Calculated properties

compound & space group & system & theory & remark & Mg 2p core-level binding energy shift relative to substitutional Mg on the In site in charge state -1 [eV] \\
\hline
zinc-blende InP & F-43m & Mg on In's site next to P on In's site, charge +1, atom: Mg with 4 P at 2.48 to 2.63 Å, part of the defect & HSE06 ΔSCF on r2SCAN geometries & such values missed their lab check, which had only other elements; one k-point can split like atoms by about 0.3 eV; the frozen core may make Mg's shifts 10 to 20% too large & 0.70 \\